Formula  Symmetry  Method  Remark  ΔH_f [eV/atom]
Ga4S2Se3Te  Pm, No. 6  r2SCAN+D3(BJ)  -  -0.55
AlFe4Hf3  R-3m, No. 166  rVV10  -  -0.35
Ga4TaZr  P6/mmm, No. 191  DFT (LDA)  doubtful: it includes the strain energy of another functional's geometry  -0.22
Sr4OSe3  P4/mmm, No. 123  DFT-PBEsol  -  -2.09